Q: What does OFR2 give for Re₂CoGa [#216]?
A: The net magnetic moment μ is 0.45 μB/atom.

Task: estimate the DFT-HSE06 result for corundum-type V₂O₃ (+2.4% [0001] uniaxial strain).
Answer: net magnetic moment μ 0.80 μB/atom

Q: What does DFT (LDA) give for MnZn₃Te₄ [#111]?
A: The net magnetic moment μ is 0.00 μB/atom.

Q: What does DFT-HSE06 give for VAu₃ [#221]?
A: The net magnetic moment μ is 0.80 μB/atom.

Task: estimate the HSE12 result for W2CrSi2C5 [P3m1] (on the lattice of W2HfSi2C5).
Answer: net magnetic moment μ 0.28 μB/atom

Task: estimate the LAK result for Ba2CrSbSO5 [I4mm].
Answer: net magnetic moment μ 0.30 μB/atom

Q: What does BEEF-vdW give for MnFe₂Pt [#166] (remark: not the ground state)?
A: The net magnetic moment μ is 2.28 μB/atom.

Q: What does LDA+U give for CuSnO3 [Pnma]?
A: The net magnetic moment μ is 0.21 μB/atom.